DFT results

Hg<sub>8</sub>S<sub>4</sub>Te<sub>3</sub>Se (P3m1, trigonal) by Stillinger-Weber (force field) → bulk modulus B<sub>0</sub> 53 GPa